First-principles data

Mg₂SrP₂ in P-3m1
functional: PBEsol
remark: without LO-TO splitting
highest optical phonon frequency at Γ: 312 1/cm

GaInN₂ in P3m1, -3% uniaxial deformation along [0001]
functional: PET-OMAD-S (machine-learned potential)
V/N: 13.3 A^3/atom

Ga₂MgSeS₂Te in P1
functional: PBEsol
lowest zone-centre optic mode frequency (negative when imaginary): 71.04 1/cm
mean clamped-ion dielectric constant: 6.791
polarization-averaged long-wavelength refractive index: 2.606

AlCl₃ in R-3, pressure: 6 GPa
functional: HSE06+D3
lowest zone-centre optic mode frequency (negative when imaginary): 136.3 1/cm

NiFe₂Pt in R-3m
functional: HSE06
total magnetic moment per atom: 1.96 Bohr magnetons per atom

Ti2HfCN2 in Imm2, on the lattice of Ti2NbCN2
functional: HSE06
D(E) averaged from about 0.2 eV below to about 0.2 eV above E_F: 0.268 states/eV per atom

Cd₃MgTe₄ in P3m1, at the lattice parameters of MgZn₃Te₄
functional: HSE06
calculated lowest direct band-gap energy E_dir: 2.333 eV

PbTiZrO₂ in Cmcm
functional: SevenNet-l3i5 (machine-learned potential)
remark: doubtful: it relaxed to a cell whose proportions differ from the given one's by over 8%; without LO-TO splitting
highest optical phonon frequency at Γ: 498 1/cm

GaInAg₂Se₄ in I-4
functional: PET-MAD-S 1.6 (machine-learned potential)
directionally averaged lattice thermal conductivity κ_L at room temperature: 0.837 W m-1 K-1
in-plane (⊥ c) lattice thermal conductivity at room temperature: 0.879 W m-1 K-1
κ_ph ∥ c at room temperature: 0.752 W m-1 K-1
mean phonon thermal conductivity κ_ph at room temperature, excluding phonon-isotope scattering: 0.839 W m-1 K-1

NiPdAg4 in Pmmm, on the lattice of PtPdAg4
functional: r2SCAN
lowest zone-centre optic mode frequency (negative when imaginary): 42.67 1/cm

BeMg₂S₃ in Cc
functional: HSE06
lowest zone-centre optic mode frequency (negative when imaginary): 101.1 1/cm

Zn₂MgO₃ in I-4m2, (001)-plane biaxial strain: -1%
functional: HSE06+BSE
real part of the complex refractive index at 589 nm with excitonic effects: 2.068

IrKS₂ in P3m1
functional: PBEsol
calculated lowest direct band-gap energy E_dir: 1.175 eV

Na₂H₂ClF₃ in Pm, (001) plane strained biaxially by +4.5%, remaining dimensions unchanged
functional: sX-LDA
calculated bandgap energy: 5.48 eV

In₂Ba₃P₄ in C2/c
functional: r2SCAN
heat of formation: -1.02 eV/atom

WC-type ZrSe in P-6m2
functional: r2SCAN+D3(BJ)-ATM
V/N: 19.9 A^3/atom